Simulation summary

crystal	symmetry	theory	result
Ca-Ni-Ir-Sn compound Ca$_2$NiIrSn$_2$	Ibam, orthorhombic	DFT-r2SCAN	electrons per atom (filled shells, Ni 3d) 9.0; band centre from the Fermi level (filled shells, Ni 3d) -1.85 eV; electrons per atom (filled shells, Ir 5d) 8.3; band centre from the Fermi level (filled shells, Ir 5d) -2.77 eV; electrons per atom (filled shells, Sn 5s) 1.6; band centre from the Fermi level (filled shells, Sn 5s) -7.86 eV
Zr3Cu2Zn7	R-3m	DFT-r2SCAN	electrons per atom (filled shells, Zr 4d) 3.5; band centre from the Fermi level (filled shells, Zr 4d) -1.67 eV; electrons per atom (filled shells, Cu 3d) 9.8; band centre from the Fermi level (filled shells, Cu 3d) -3.28 eV; electrons per atom (filled shells, Zn 3d) 9.9; band centre from the Fermi level (filled shells, Zn 3d) -7.44 eV